Calculated properties

CsScS2 [P6_3/mmc] | HSE12s | theoretical band gap 2.67 eV
Pb2Hg2S3Te [R3m] | DFT (PBEsol) | theoretical band gap 0.22 eV